According to r2SCAN, cleavage on the (311) plane of CeO2 (Fm-3m) (fluorite-type structure, cut between atomic planes 0.82 Å apart, with O outermost on both sides) has an energy per unit area to pull the two half-crystals rigidly apart by 1.05 Å of 2.691 J m-2, an energy per unit area to pull the two half-crystals rigidly apart by 1.4 Å of 3.538 J m-2, an energy per unit area to pull the two half-crystals rigidly apart by 1.9 Å of 4.384 J m-2, an energy per unit area to pull the two half-crystals rigidly apart by 2.6 Å of 5.038 J m-2, an energy per unit area to pull the two half-crystals rigidly apart by 3.6 Å of 5.419 J m-2 and an unrelaxed cleavage energy at full separation of 5.611 J m-2.
According to HSE06, Ti on Hf's site next to interstitial N in monoclinic HfO2 (P21/c) (net spin 0 μB at charge +1 and 1 μB at charge 0, in a metastable form at charge 0) (remark: one charge is never the lowest (negative U)) has a (+/0) CTL above the VBM of 3.58 eV and a donor ionization energy (+/0) of 2.14 eV.
According to LAK with a full core hole on r2SCAN geometries, an O atom (neighbours Zn at 1.83 Å (which has 4 O), Zn at 1.86 Å (4 O), Zn at 1.91 Å (4 O); 2.74 Å from the defect) at an O vacancy (charge +2; the missing O was bonded to 1 Ga and 2 Zn; nearest metals Ga at 2.4 Å, Zn at 2.7 Å, Zn at 2.7 Å, Zn at 2.7 Å and Zn at 2.8 Å) in amorphous oxide of Ga and Zn in the atomic ratio 1:5 (spectral broadening 1 eV, measured ZnO peak used as the energy calibration standard) (remark: such values missed their lab check; a learned potential made the glass) has an oxygen K-edge XAS onset (0.25 Mb cross-section threshold) of 531.52 eV, an O K-edge XAS centroid (528–548 eV) of 538.67 eV, an energy of the 1st of 2 peaks in the oxygen K-edge X-ray absorption spectrum of 536.4 eV and an O K-edge NEXAFS peak energy (2nd peak out of 2) of 546.5 eV.
At the PBEsol on r2SCAN geometries level, chromium substituting for aluminum in RuAl (ruthenium aluminide) (Pm-3m) (chemical potentials bounded by the elemental phases or spontaneous vacancy formation, competing compounds not considered) (remark: not checked against measurements) shows a defect formation energy of dissolved Cr, Ru-rich chemical potentials, bulk Cr reference of -0.04 eV and a defect formation energy of dissolved Cr, Al-rich chemical potentials, bulk Cr reference of 1.22 eV.
According to r2SCAN, the vacancy-vacancy pair (V_{Zr}–V_{O}) in ordered Hf0.5Zr0.5O2 (Pc) (at an O site coordinated by 2 Hf and 1 Zr (mean distance 2.11 Å), magnetic moment 0 μB in charge state +2 and 1 μB in charge state +1, metastable configuration in charge state +2) (remark: a lower electronic state was found; one charge would lose its carrier to a band; the host itself traps this carrier about as well; this method missed its lab check) has a (2+/+) CTL above the VBM of -0.49 eV and a (2+/+) CTL below the CBM of 4.95 eV.
At the r2SCAN+rVV10//rev-vdW-DF2 level, CoH(PF3)4 adsorbed on Si-terminated CoSi2(111) precovered with 6.1 Co per nm² (surface cell area 1.49 nm²) (remark: the same calculation in rev-vdW-DF2 missed its lab check on clean surfaces; may include the slab's own magnetism; an adsorbed state may be short-lived) shows an adsorbate binding energy (negative = attractive) of -1.14 eV.
According to ωB97X-D3(BJ), the gas-phase oxidative addition RhCl(CO)2 + HBr → RhHBrCl(CO)2 has an entropy change of the reaction at 298 K and 1 bar of -143.2 J/(mol K) and a ZPE contribution to the enthalpy of reaction of 7.9 kJ/mol.
At the HISS level, P on O's site in wurtzite ZnO (P63mc) (net spin 1 μB at charge +2 and 0 μB at charge +1) (remark: one charge is never the lowest (negative U); such barriers missed their lab check, and real ones can be far lower) shows a classical e⁻ capture barrier (CCD curve crossing, q_initial = +2) of 0.23 eV, a Marcus barrier for electron capture in charge state +2 of 0.17 eV and an Eb (Marcus), hole capture, q = +1 of 0.12 eV.
According to PBE0-D3(BJ)/SMD//B3LYP-D4, the cleavage of the Ge–Ge bond in the Ge cluster model Ge(GeH3)(OH)2-GeH3 by aqueous OH⁻ (2 additional explicit H₂O, etchant at 1 mol L⁻¹, associative reaction path) (remark: this method missed its lab check) has a G_rel of the product complex (25 °C, reference: infinitely separated reactants) of -1.2 kJ/mol.
According to r2SCAN on r2SCAN+rVV10 geometries, an O atom (in C11H20O2; bonded to C, and to Si of the surface; accepting an H bond from O) of reacted 2,2,6,6-tetramethyl-3,5-heptanedione (enol) (turned into C12H23O2 (with CH3 from the slab, on Si)) on amorphous SiO2 with 2.1 OSiMe3 and 2.1 OH per nm² (coverage 0.69 per nm²) (remark: one small patch, and a learned potential made the glass; the surface is metastable, as it has a lower form; other products may be lower) has a ground-state QTAIM charge of O of -1.40 e, a final-state partial charge on O from Bader analysis, including the charge of the core hole of -0.81 e and an adsorbate Bader electron gain in the core-hole state (overstates charge transfer) of 0.26.
At the r2SCAN on HSE06 geometries level, manganese substituting for silicon in zinc blende Si0.5Ge0.5 (F-43m) (an ordered alloy, charge -2, spin 5/2, about Td symmetry, nucleus: Si with 4 Ge at 2.37 to 2.41 Å, 3.94 Å from the atom with the most spin, mean of 12 alike) (remark: a mean over unlike nuclei or directions; the isotropic part lacks core polarization) shows an isotropic HFCC of ²⁹Si of -6.00 MHz and a ²⁹Si dipolar hyperfine coupling T (A∥ = a_iso + 2T) of -0.41 MHz.
At the PBEsol with a finer k-mesh on r2SCAN+rVV10 geometries level, a shorted capacitor of polar (Pca21) Hf0.5Zr0.5O2 (001) between Ta-ended TaN(111) electrodes (8 cation planes thick, ordered alloy, rock-salt TaN strained to fit the film, abrupt single-domain model, polarization counted from cubic fluorite, with 1/2 O removed for each outermost cation at its top interface, at the bottom electrode) (remark: the same calculation in r2SCAN+rVV10 missed its lab check; an electrode reconstructed; includes any change in the interface's bonding) shows a switching-induced shift of the electron injection barrier (P away from minus toward the electrode) of -0.80 eV.
According to LC-ωPBE + transition-state theory with a kT/h prefactor, a twofold-coordinated N with a dangling bond (bonded to two Si) near Si3N4/GaN interfaces on polar GaN faces (3.3 Å into the amorphous Si3N4 from interface 1, the Ga face, (0001), of GaN against Si3N4, total charge 0, reaction: N• + H2 → N-H + H) (remark: one path at one site in one model; not checked against measurements) has a log10 of the forward rate constant (s⁻¹) from the ZPE-corrected barrier at 125 °C of 10.2, a log10 of the forward rate constant (s⁻¹) from the ZPE-corrected barrier at 400 °C of 11.5, a log10 of the ZPE-corrected reverse rate constant in s⁻¹ at 125 °C of 1.0 and a log10 of the ZPE-corrected reverse rate constant in s⁻¹ at 400 °C of 6.1.
At the r2SCAN+rVV10//rev-vdW-DF2 level, the reaction Al(CH3)* → Al* + CH3* on Al/Rh-terminated RhAl(110) precovered with 5.9 Al(CH3) per nm² (surface cell area 1.01 nm²) (remark: the same calculation in rev-vdW-DF2 missed its lab check on clean surfaces' barriers; the barrier may be too high, as the path starts above the reactants' lowest state; the saddle has no imaginary mode on a rigid slab) shows an activation energy (Ea) relative to the adsorbed reactant state of 2.11 eV and a change in transition-state energy from the clean surface, with both energies relative to the gas of 1.38 eV.
At the ωB97M-V/SMD//B3LYP-D4 level, Si-C bond cleavage of the SiF3-CF3 cluster by molecular HF in aqueous solution (pristine or plasma-exposed low-k film model) (3 additional explicit H₂O, etchant at 1 mol L⁻¹, associative reaction path) (remark: this method missed its lab check; no saddle was found, so a constrained structure stands in for it; in ωB97M-V/SMD it lies below a neighboring minimum, so is no barrier from that side) shows a free energy of activation from the separated reactants to the first transition state at 25 °C (Si–F bond formation with 2 hydrogen transfers) of 30.9 kJ/mol.
At the r2SCAN+rVV10 level, a wurtzite Al0.67Sc0.33N(0001) film sandwiched between Ti-terminated TiN(111) electrodes under short-circuit conditions (8 cation planes thick, ordered alloy with zigzag chains of the rarer cation, rock-salt TiN strained to fit the film, abrupt single-domain model, with Al in place of all the outermost cations at its top interface, polarized toward the top interface, at the interface that the polarization points toward) (remark: not checked against measurements; the electrode is strained by up to 5.6%) shows an areal density of contacts between aluminum in the film and titanium in the electrode of 21.7 per nm², a shortest distance from a film aluminum atom to an electrode titanium atom of 2.79 Å and an average Al–Ti contact length (Al in the film, Ti in the electrode) of 2.99 Å.